| Compound | Space group | Theory | Remark | Energy of mixing from Ba3As2Bi and Ba3As2Sb in the P-62m structure [meV/atom] |
|---|---|---|---|---|
| Ba6As4BiSb | #157 | WC | doubtful: it includes the strain energy of another functional's geometry | 0.610 |